formula; space group; case; theory; remark; result
Rh2Ni2Mg3In; Fmmm; +3% biaxial strain in the (100) plane; PET-MAD-S 1.6 (machine-learned potential); -; "energy relative to the unstrained cell 13.33 meV/atom; mean in-plane stress, positive in tension 4.730 GPa"
α-lithium oxide; -; +3% [001] uniaxial strain; BEEF-vdW; -; lowest optical phonon at the zone centre (negative if imaginary) 400.4 cm⁻¹
Al4BiNP2; P-4m2, no. 115; -; r²SCAN; -; "density 4.179 g/cm³; mean distance to the nearest neighbour 2.279 Å; lattice constant a 3.840 Å; lattice constant c 10.59 Å; mean distance from the Bi site to its 4 nearest neighbours 2.632 Å"
PtPd6Cu; Fm-3m; -; HSE; -; energy of formation -0.07 eV per atom
HfSn2Ti; P4/mmm, no. 123; -; optB88-vdW; -; energy of formation -0.08 eV per atom
Ta3V2; R-3m, no. 166; keeping the V2Mo3 lattice; r²SCAN; -; "density of states within about 0.2 eV of the Fermi level 1.233 states/eV per atom; Drude plasma energy (mean over directions) 6.362 eV; Drude plasma energy (in the basal plane) 6.257 eV; Drude plasma energy (along c) 6.565 eV; resistivity times mean free path, ρλ (mean over directions) 5.792 10⁻¹⁶ Ω m²; resistivity times mean free path, ρλ (in the basal plane) 6.041 10⁻¹⁶ Ω m²"
AgAu2In2Sn; P-4m2, no. 115; (001) biaxial strain, ε = -2.25%; HSE12s; -; volume 23.2 Å³ per atom
InGa3P4; P-43m; on the lattice of InGa3As4; r²SCAN; -; "mean distance to the nearest neighbour 2.488 Å; mean distance from the P site to its 4 nearest neighbours 2.504 Å"
Cl4GaSTa; C2, no. 5; -; DFT-LDA; -; computed smallest direct gap 2.167 eV
CdMg3Zn; Imm2, no. 44; at 2 GPa; HSE; -; density of states within about 0.2 eV of the Fermi level 0.254 states/eV per atom
Mg2Y; P6/mmm; -; MACE-MPA-0 (machine-learned potential); -; bulk modulus 36 GPa
GaB3N3P; R3m; -; GFN1-xTB (tight binding); without LO-TO splitting; top optical phonon 1079 cm⁻¹